{"formula": "Ag2CuSbO4", "sg": "P1", "xc": "HSE06", "computed least direct gap [eV]": 1.27, "computed band gap with spin-orbit coupling [eV]": 0.66, "density [g/cm³]": 6.30, "energy above competing phases [meV/atom]": 246}
{"formula": "Hf2CAs", "sg": "P63/mmc", "xc": "r2SCAN", "density [g/cm³]": 11.66, "energy above competing phases [meV/atom]": 20, "cohesive energy [eV/atom]": 6.95, "states at Fermi level [per eV per atom]": 0.45}
{"formula": "MoMn2B4 (molybdenum manganese boride)", "sg": "Immm", "xc": "r2SCAN", "ratio of the second-greatest to the greatest of the three principal plasma energies": 0.99, "share of sunlight that a flat surface absorbs [%]": 43, "transmittance of daylight through a film 10 nm thick [%]": 21, "plasmonic quality −ε1/ε2 at 633 nm": 0.00, "reflectance at 633 nm [%]": 54, "contrast of the reflectance between polarisations at 633 nm [points]": 11}
{"formula": "monoclinic Y2MoO6", "xc": "r2SCAN", "electronic permittivity by r2SCAN": 4.37}
{"formula": "CsInTe2 (cesium indium telluride)", "sg": "I4/mcm", "xc": "r2SCAN", "formation energy [eV per atom]": -0.93}
{"formula": "Ba3MgSb2O9", "sg": "P63/mmc", "case": "wavelength: 213, thickness: 1200, diameter: 40, bias: 3, gap: HSE06, bands: semilocal, electron mobility: 200", "xc": "a photodiode's simulation (drift-diffusion from r2SCAN and HSE06, with an input set by hand)", "remark": "with an input set by hand", "photodiode bandwidth [GHz]": 13.0271, "quantum efficiency at 213 nm [%]": 100, "bandwidth-efficiency product [GHz]": 13.03, "saturation current density [A/cm²]": 3452.5}
{"formula": "Ag2BeSiTe4", "sg": "I-4", "xc": "r2SCAN+rVV10", "density [g/cm³]": 5.74, "energy above competing phases [meV/atom]": 4, "cohesive energy [eV/atom]": 3.31}
{"formula": "YAgSb2", "sg": "P4/nmm", "case": "(001) surface", "xc": "r2SCAN", "work function [eV]": 4.82}
{"formula": "Ba5Rh6O18 (barium rhodium oxide)", "sg": "Im-3", "case": "share: 10", "xc": "HSE06 with 10% exact exchange", "band gap by HSE06 with 10% exact exchange [eV]": 0.00}
{"formula": "Ti4C3S", "sg": "P63/mmc", "xc": "r2SCAN+rVV10, from the optical spectrum", "plasma energy of the free electrons [eV]": 2.10}
{"formula": "Hf4TaN4 (hafnium tantalum nitride)", "sg": "I4/m", "xc": "a learned potential, quasi-harmonic to first order, on a structure that the potential relaxed and DFT didn't", "mean linear thermal expansion at 300 K by a learned potential [10⁻⁶/K]": 5.7, "mean linear thermal expansion from 300 to 1000 K by a learned potential [10⁻⁶/K]": 6.7, "mean Grüneisen parameter at 300 K by a learned potential": 1.71, "thermal pressure coefficient at 300 K by a learned potential [MPa/K]": 4.48, "thermal expansion along a at 300 K by a learned potential [10⁻⁶/K]": 6.1, "thermal expansion along b at 300 K by a learned potential [10⁻⁶/K]": 6.1}
{"formula": "Li2ZnF4", "sg": "Imma", "xc": "HSEsol", "formation energy [eV per atom]": -2.83}
{"formula": "Zr2Ni2In intermetallic", "sg": "P4/mbm", "xc": "r2SCAN", "density [g/cm³]": 8.04, "energy above competing phases [meV/atom]": -65, "cohesive energy [eV/atom]": 5.15, "states at Fermi level [per eV per atom]": 0.56}
{"formula": "LaAgO2 (lanthanum silver oxide)", "sg": "R-3m", "xc": "r2SCANh", "computed least direct gap [eV]": 4.15, "computed band gap with spin-orbit coupling [eV]": 3.99, "density [g/cm³]": 5.97, "energy above competing phases [meV/atom]": -1}
{"formula": "In5Te3", "sg": "Cmcm", "case": "(113) surface", "xc": "r2SCAN+rVV10", "remark": "perhaps lowered by a distortion", "surface energy [J/m²]": 0.32}
{"formula": "BaO3 (barium oxide)", "sg": "Aea2", "xc": "PBEsol, with the gap widened to HSE06's", "electronic permittivity with the gap widened to HSE06's": 2.8, "static permittivity with the gap widened to HSE06's": 10.0}
{"formula": "Y4SbTe3", "sg": "Pm-3m", "xc": "r2SCAN+rVV10", "shear modulus [GPa]": 33, "Young's modulus [GPa]": 86}
{"formula": "Ho11Ni4Al9 intermetallic", "sg": "Cmmm", "xc": "r2SCAN", "bulk modulus [GPa]": 78}
{"formula": "K2CoO2 (potassium cobalt oxide)", "sg": "P21/c", "xc": "r2SCAN+U", "net magnetic moment [μB per atom]": 0.00}
{"formula": "LaNb2Ge2 (lanthanum niobium germanide)", "sg": "I4/mmm", "xc": "r2SCAN", "bulk modulus [GPa]": 118}
{"formula": "Ca3Pt4Al7 intermetallic", "sg": "C2/m", "xc": "r2SCAN, from the optical spectrum", "plasma energy of the free electrons [eV]": 3.87}
{"formula": "Ti5Os intermetallic", "sg": "C2/m", "case": "(10-1) surface plane", "xc": "r2SCAN", "surface energy [J/m²]": 2.07}
{"formula": "ordered SnSe0.5S0.5", "sg": "P21/m", "xc": "HSE06 with spin-orbit coupling", "computed band gap [eV]": 0.81}
{"formula": "CuIn2Se3I", "sg": "Cm", "xc": "Kwant, on bands from HSE06 with spin-orbit coupling", "peak forward tunnelling current [log₁₀ of A/cm²]": 4.08, "tunnelling resistance at zero bias [log₁₀ of Ω cm²]": -5.5, "tunnelling current at a reverse bias of 0.3 V [log₁₀ of A/cm²]": 5.7}